Calculated properties

Task: estimate the PBE result for monoclinic AgAlTe2 (Pm, no. 6) (remark: doubtful: the average over energy may be far from the value at the Fermi level itself, and can even change the other way).
Answer: density of states within about 0.4 eV of the Fermi level 0.459 states/eV per atom

Q: What does LDA give for trigonal NbSTe (P3m1, no. 156) (P3m1 ordering, 20% unlike pairs) (remark: doubtful)?
A: The density of states within about 0.4 eV of the Fermi level is 0.755 states/eV per atom.

Q: What does revTPSS give for rhombohedral Cr3Li2O8Se (R-3m, no. 166) (remark: doubtful)?
A: The density of states within about 0.4 eV of the Fermi level is 0.110 states/eV per atom and the spin polarisation near the Fermi level is 99.93 %.

Q: What does PBE give for orthorhombic Hf2NbO8Zr (Pmm2, no. 25) (remark: doubtful)?
A: The density of states within about 0.4 eV of the Fermi level is 0.249 states/eV per atom.